With a mean-field microkinetic model on rev-vdW-DF2 (worse than guessing on published processes), we obtain for thermal (non-plasma) ALD of MoSi₂ on Si-terminated h-MoSi₂(10-11) using MoF₅, Si₂Cl₆ and H₂ in sequence (doses: 10 Pa for 2 s then 100 Pa for 10 s then 100 Pa for 10 s, with 5 s purges) (remark: this model missed its lab check; saturation is unsure, as dense layers rebuild the surface; no growth of MoSi2; that may be false, as this functional puts deposition too far uphill) a net growth per cycle of molybdenum at a deposition temperature of 300 °C of 0.032 atoms/nm² and a net growth per cycle of silicon at a deposition temperature of 300 °C of 0.00 atoms/nm².
Calculations on three-step thermal ALD of Mo₅Si₃ with MoI₄, SiH₄ and H₂ pulses, in that order, on Si-terminated Mo₅Si₃(110) (doses: 10 Pa for 2 s then 100 Pa for 10 s then 100 Pa for 10 s, with 5 s purges) with a mean-field microkinetic model on r2SCAN+rVV10//rev-vdW-DF2 (worse than guessing on published processes) (remark: this model missed its lab check; growth from the precursor alone may be false; some by-products' volatility is assumed; no growth of Mo5Si3; that may be false, as this functional puts deposition too far uphill) yield a net growth per cycle of molybdenum at a deposition temperature of 100 °C of 0.00 atoms/nm², a net growth per cycle of silicon at a deposition temperature of 100 °C of 0.00 atoms/nm², a net growth per cycle of molybdenum at a deposition temperature of 200 °C of 0.00 atoms/nm², a net growth per cycle of silicon at a deposition temperature of 200 °C of 0.00 atoms/nm², a net growth per cycle of molybdenum at a deposition temperature of 300 °C of 0.00 atoms/nm² and a net growth per cycle of silicon at a deposition temperature of 300 °C of 0.00 atoms/nm².
Calculations on thermal-mode ALD Mo on Mo(321) (precursor: Mo(C₆H₆)₂, co-reactant: H₂) (doses: 10 Pa for 2 s then 100 Pa for 10 s, with 5 s purges) with a mean-field microkinetic model on RPBE//rev-vdW-DF2 (worse than guessing on published processes) (remark: this model missed its lab check; every site acts as a step edge in the model; the precursor already loosens a ligand as it lands; the model has no sink for the precursor's carbon, so any that stays limits growth; saturation is unsure, as dense layers rebuild the surface; no growth of Mo, with solid C favoured; that may be false, as this functional puts deposition too far uphill) yield a net growth per cycle of molybdenum at a deposition temperature of 200 °C of 0.00 atoms/nm².